{"compound": "adsorbate-free W(110)", "system": "Cl atom (in BCl2; bonded to B, and to W of the surface) of the adsorbed product of the step BCl3 → BCl2* + Cl*, surface coverage 0.88 nm⁻²", "method": "RPBE ΔSCF on r²SCAN+rVV10 geometries", "remark": "not checked against measurements; the product may have lower forms", "Cl 2p3/2 binding energy shift relative to Cl bonded to B in gas-phase BCl3 (work function of the adsorbate-free surface added) [eV]": -2.86}
{"compound": "adsorbate-free Rh(111)", "system": "Cl atom (bonded to 3 Rh of the surface; one of 2 alike) of reacted MoOCl4 (split into Cl2MoO (on Rh) and 2 × Cl (on Rh)), surface coverage 1.01 nm⁻²", "method": "r²SCAN ΔSCF on r²SCAN+rVV10 geometries", "remark": "not checked against measurements; other products may be lower", "Cl 2p3/2 binding energy shift relative to Cl bonded to Mo in gas-phase MoOCl4 (work function of the adsorbate-free surface added) [eV]": -2.09, "Cl 2p3/2 BE shift, initial-state part (adsorbate-free surface WF added, reference: Cl bonded to Mo in gas-phase MoOCl4) [eV]": 0.60, "Cl 2p3/2 BE shift due to final-state effects, referenced to Cl bound to Mo in MoOCl4 vapor (WF of the adsorbate-free surface added to the BE) [eV]": -2.69}
{"compound": "adsorbate-free wurtzite-type ZnO(10-10)", "system": "Cl atom (in BCl2; bonded to B, and to Zn of the surface) of reacted BCl3 (split into BCl2 (on O and Zn) and Cl (on Zn)), surface coverage 0.75 nm⁻²", "method": "HSE06 ΔSCF on r²SCAN+rVV10 geometries", "remark": "not checked against measurements; other products may be lower", "Cl 2p3/2 core-electron binding energy shift (ΔCEBE) relative to Cl bound to B in an isolated BCl3 molecule [eV]": -0.82}
{"compound": "hydroxylated α-Al2O3(0001), with 5.1 terminal OH and 5.1 bridging OH per nm²", "system": "Cl atom (bonded to Al of the surface; accepting an H bond from O) of reacted SiH2Cl2 (split into ClH3OSi (with OH from the slab, with no bond to the surface) and Cl (on Al)), coverage 0.73 per nm²", "method": "PBEsol ΔSCF on r²SCAN+rVV10 geometries", "remark": "not checked against measurements; other products may be lower", "Cl 2p3/2 core-electron binding energy shift (ΔCEBE) relative to Cl bound to Si in an isolated SiH2Cl2 molecule [eV]": -1.91}